Simulation summary

Compound; Space group; Method; Atomic volume [Å3/atom]
Ti2IrGa8; P4/mmm, no. 123; r2SCAN meta-GGA; 15.9
ZrIrCuSn; F-43m, no. 216; r2SCAN meta-GGA; 16.9
MnV2O7; C2, no. 5; r²SCAN+U; 12.4
Rb2Si3B2O10; Fdd2; r2SCAN meta-GGA; 13.0
LaInS2; R-3m, no. 166; r²SCAN+rVV10; 28.5
Rb2BaTe2; P-3m1, no. 164; r²SCAN+rVV10; 45.9
SrZn; Pnma; r2SCAN meta-GGA; 31.4
LiCu3Ge2O6; C2/m, no. 12; r2SCAN meta-GGA; 10.4